Computed values

Formula; Space group; Theory; Result
BaCaZr2O6; P4/mmm; rigid-ion Morse (force field); volume 14 Å3/atom
thiospinel CuTi2S4; Fd-3m; GFN1-xTB (tight binding); N(E) within ~0.4 eV of E_F 1.014 states/eV per atom